Computed values

We ran r²SCAN+D4 on Hg3Sb2Se3 (space group R3m) and found that its ΔHf is -0.07 eV/atom.
When ScRh3O6 (space group P21/c) is calculated with DFT-r2SCAN, the computed Eg is 0.96 eV.
We ran DFT-PBEsol on Mg4Ti3VN8 (space group R-3m) and found that its bulk modulus is 215 GPa.
We ran r²SCAN+rVV10 on CoAgAs (space group Pm) and found that its ΔHf is -0.09 eV/atom.
When K4TiMn2As4 (space group I-42m) is calculated with r²SCAN+rVV10, the largest atom-resolved magnetic moment is 4.16 μB, the saturation magnetization is 0.00 T and the energetic preference for ferromagnetism over the lowest-lying alternative ordering is -58.3 meV per magnetic atom.
We ran r²SCAN+rVV10 on CoAu2Te5 (space group P2/m) and found that its D_calc is 9.24 g/cm³, its formation energy ΔEcp relative to the most competing phases is 82 meV per atom, its cohesive energy is 3.18 eV/atom and its DOS at the Fermi level is 0.45 per eV per atom.
When ScPtSi (space group Pnma) is calculated with DFT-r2SCAN, the mean atomic volume is 16.6 Å³ per atom.
When TiMnOsAl (space group F-43m) is calculated with r²SCAN+rVV10, the net magnetic moment μ is 0.00 μ_B/atom.
When CrAuAl2 (space group Cmmm) is calculated with DFT-r2SCAN, the D_calc is 7.55 g/cm³, the formation energy ΔEcp relative to the most competing phases is 30 meV per atom, the cohesive energy is 3.86 eV/atom and the DOS at the Fermi level is 0.27 per eV per atom.
When NiGeWO6 (space group P2/c) is calculated with r²SCAN+U, the D_calc is 7.47 g/cm³ and the formation energy ΔEcp relative to the most competing phases is 25 meV per atom.
We ran DFT-r2SCAN on CaVC (space group P-1) and found that its net magnetic moment μ is 0.01 μ_B/atom.
We ran DFT-r2SCAN on TiAu6 (space group C2/m) and found that its D_calc is 16.99 g/cm³, its formation energy ΔEcp relative to the most competing phases is 10 meV per atom, its cohesive energy is 3.81 eV/atom and its DOS at the Fermi level is 0.33 per eV per atom.
We ran DFT-r2SCAN on Ti3N4 (space group C2/m) and found that its net magnetic moment μ is 0.00 μ_B/atom.
When Mg2Ti2Se5 (space group P21/m) is calculated with r²SCAN+rVV10 (remark: the magnetic order is undecided), the net magnetic moment μ is 0.22 μ_B/atom.
We ran r²SCAN+U+rVV10 on NiFe2Cl6 (space group P21) (remark: the magnetic order is undecided) and found that its largest atom-resolved magnetic moment is 3.60 μB, its saturation magnetization is 0.62 T and its energetic preference for ferromagnetism over the lowest-lying alternative ordering is -1 meV per magnetic atom.
When NiCr3O6 (space group Ia-3) is calculated with r²SCAN+U, the ΔHf is -2.00 eV/atom.
When Gd2ScGe2 (space group P4/mbm) is calculated with DFT-r2SCAN (remark: the magnetic order is undecided), the net magnetic moment μ is 1.56 μ_B/atom.
We ran DFT-r2SCAN on V8WGe (space group I41/a) and found that its shear modulus is 53 GPa and its Young modulus is 146 GPa.
When MoSiO5 (space group P4/n) is calculated with r²SCAN+rVV10, the computed Eg is 2.74 eV.
We ran DFT-r2SCAN on CaAg2HfO4 (space group P2/c) and found that its net magnetic moment μ is 0.00 μ_B/atom.
We ran DFT-r2SCAN on Na15Sn4ReO18F2 (space group P2) and found that its high-frequency dielectric constant ε∞ (r2SCAN) is 3.18.
We ran DFT-HSE06 on BaYNiO4 (space group Pnma) and found that its ΔHf is -2.50 eV/atom.
We ran r²SCAN+rVV10 on Cs3Sb2Br6Cl3 (space group P-3m1) and found that its shear modulus is 9 GPa and its Young modulus is 23 GPa.
When ScIrTe3 (space group R-3) is calculated with r²SCAN+rVV10, the net magnetic moment μ is 0.00 μ_B/atom.
We ran DFT-r2SCAN on Co2GeB (space group P-6m2) and found that its ΔHf is 0.08 eV/atom.
When Mg6Bi3As (space group P-3m1) is calculated with DFT-HSE06, the computed smallest direct gap is 0.54 eV.
When Zn2Nb2Te5 (space group Fdd2) is calculated with r²SCAN+rVV10, the D_calc is 6.67 g/cm³, the formation energy ΔEcp relative to the most competing phases is 74 meV per atom and the cohesive energy is 3.74 eV/atom.
When YNiSi (space group P-6m2) is calculated with DFT-PBEsol, the mean atomic volume is 17.4 Å³ per atom.
When CrV3O8 (space group P1) is calculated with r²SCAN+U, the largest atom-resolved magnetic moment is 2.38 μB, the saturation magnetization is 0.50 T and the energetic preference for ferromagnetism over the lowest-lying alternative ordering is 10.4 meV per magnetic atom.
We ran DFT-r2SCAN on La3Co4Ge4 (space group I4/mmm) and found that its D_calc is 7.36 g/cm³, its formation energy ΔEcp relative to the most competing phases is 37 meV per atom, its cohesive energy is 4.75 eV/atom and its DOS at the Fermi level is 0.51 per eV per atom.
We ran DFT-r2SCAN on Hf2SiO6 (space group C2/c) and found that its D_calc is 8.54 g/cm³, its formation energy ΔEcp relative to the most competing phases is 160 meV per atom and its cohesive energy is 7.23 eV/atom.
We ran DFT-r2SCAN on Ir4Ge3 (space group P21/m) and found that its ΔHf is -0.25 eV/atom.